At the r2SCAN level, MnFe2B4 in Immm shows a density of 6.27 g/cm³, an energy above competing phases of 29 meV/atom, a cohesive energy of 5.59 eV/atom and a states at Fermi level of 0.26 per eV per atom.
According to r2SCAN+U, WSiO4 in Cc has a density of 7.20 g/cm³ and an energy above competing phases of 179 meV/atom.
According to r2SCAN, Re3B in R-3c has a density of 18.44 g/cm³, an energy above competing phases of 236 meV/atom, a cohesive energy of 7.19 eV/atom and a states at Fermi level of 0.56 per eV per atom. When Re3B (Cmcm) is measured, the density is 19.4 g/cm³.
At the r2SCAN level, B4As3P in I-42m shows a density of 4.72 g/cm³, an energy above competing phases of 26 meV/atom and a cohesive energy of 4.79 eV/atom.
According to r2SCAN+rVV10, CdAl2SiN4 in Pc has a density of 4.69 g/cm³, an energy above competing phases of 58 meV/atom and a cohesive energy of 5.28 eV/atom.
According to r2SCAN+U, BiNi2Au5O12 in Cm has a density of 7.19 g/cm³ and an energy above competing phases of 149 meV/atom.
At the r2SCAN level, K2Ag in I4/mcm (no spin) shows a density of 2.32 g/cm³, a cohesive energy of 1.43 eV/atom and a states at Fermi level of 0.392 per eV per atom.
At the r2SCAN level, Rh2Ge in Fm-3m shows a density of 9.92 g/cm³, an energy above competing phases of 61 meV/atom and a states at Fermi level of 0.59 per eV per atom. In the lab, Rh2Ge (PbCl2 type, Pnma) shows a density of 11.4 g/cm³ (pycnometry).